DFT results

At the rigid-ion Morse (force field) level, alpha-LiAlO2 ((0001)-plane biaxial strain: +2.4%, cell clamped out of plane) shows an energy relative to the unstrained cell of 15.32 meV/atom and a mean in-plane stress, positive in tension of 12.17 GPa. According to PET-OMat-S+D3(BJ) (machine-learned potential), a sheet of PbZnSe2 (+1.5% biaxial strain in its plane) has an energy relative to the unstrained cell of 3.407 meV/atom and a mean in-plane stress, positive in tension of 1.052 N/m. According to PET-MAD-S 1.6 (machine-learned potential), WGeSi (I4mm, tetragonal) (+2.25% (100) biaxial strain) has an energy relative to the unstrained cell of 17.48 meV/atom and a mean in-plane stress, positive in tension of 8.618 GPa. At the PBEsol level, cubic Ag2O (Pn-3m) (+1.6% biaxial strain in the (110) plane, other dimensions held) shows an energy relative to the unstrained cell of 4.185 meV/atom and a mean in-plane stress, positive in tension of 2.587 GPa. At the PET-OMAD-S (machine-learned potential) level, Bi2O2Se (I4/mmm) (+4.5% shear strain between [100] and [001]) shows an energy relative to the unstrained cell of 1.765 meV/atom and a shear stress of 0.809 GPa. According to r2SCAN, SnGeO4 (I-4m2, tetragonal) (ε = +2.4% along [001], all other strain components zero) has an energy relative to the unstrained cell of 4.736 meV/atom and a uniaxial stress, positive in tension of 5.733 GPa. At the LDA level, CaB6 (Pm-3m, cubic) (ε = -2.25% along [001], all other strain components zero) shows an energy relative to the unstrained cell of 7.351 meV/atom and a uniaxial stress, positive in tension of -10.88 GPa. According to MACE-MPA-0 (machine-learned potential), ScGa2In3N6 (C2/m, monoclinic) (ε = +3% along [001], all other strain components zero) has an energy relative to the unstrained cell of 10.22 meV/atom and a uniaxial stress, positive in tension of 9.055 GPa. At the PET-OMat-S (machine-learned potential) level, Ba2ZrTiS6 (P-3m1, trigonal) (-2.4% (11-20) biaxial strain) shows an energy relative to the unstrained cell of 7.184 meV/atom and a mean in-plane stress, positive in tension of -1.993 GPa. At the PET-OMat-S (machine-learned potential) level, 4H-Ge (P63/mmc, hexagonal) (+2% (0001) biaxial strain) shows an energy relative to the unstrained cell of 7.833 meV/atom and a mean in-plane stress, positive in tension of 2.520 GPa. According to SevenNet-0 (machine-learned potential), MoFeNi2P2 (Amm2, orthorhombic) (+2% (001) biaxial strain) has an energy relative to the unstrained cell of 6.822 meV/atom and a mean in-plane stress, positive in tension of 4.614 GPa. At the MACE-MPA-0+D3(BJ) (machine-learned potential) level, trigonal K2GeF6 (under uniaxial strain of +1% in the [0001] direction) shows an energy relative to the unstrained cell of 0.198 meV/atom and a uniaxial stress, positive in tension of 0.425 GPa. At the SevenNet-l3i5 (machine-learned potential) level, Nb4AsP3 (Pmm2, orthorhombic) (under uniaxial strain of -0.75% in the [010] direction) shows an energy relative to the unstrained cell of 0.584 meV/atom and a uniaxial stress, positive in tension of -1.496 GPa. At the PET-OMat-S (machine-learned potential) level, Zr2CN (R-3m) (+1% biaxial strain in the (0001) plane) shows an energy relative to the unstrained cell of 3.562 meV/atom and a mean in-plane stress, positive in tension of 4.483 GPa. At the PW91 level, a free-standing 2D crystal of InTe (in-plane ε_xx = ε_yy = +2%) shows an energy relative to the unstrained cell of 4.232 meV/atom and a mean in-plane stress, positive in tension of 0.986 N/m. At the CHGNet 0.3.0 (machine-learned potential) level, FeB-type TiB (+3% (100) biaxial strain) shows an energy relative to the unstrained cell of 12.78 meV/atom and a mean in-plane stress, positive in tension of 6.040 GPa.